NbSSe [R3m, rhombohedral], two-dimensional structure, layer count 1 by vdW-DF => near-Fermi-level density of states (DOS, window half-width ≈ 0.2 eV) 0.949 states/eV per atom
rocksalt titanium carbide by PBE => near-Fermi-level density of states (DOS, window half-width ≈ 0.2 eV) 0.150 states/eV per atom
BaHg(110) [Pm-3m, cubic], 11.6 Å thick layer by PBEsol => near-Fermi-level density of states (DOS, window half-width ≈ 0.2 eV) 0.849 states/eV per atom
AgFeAs(001) [P4/nmm, tetragonal], 6.0 Å thick layer by r2SCAN (remark: doubtful) => near-Fermi-level density of states (DOS, window half-width ≈ 0.2 eV) 0.486 states/eV per atom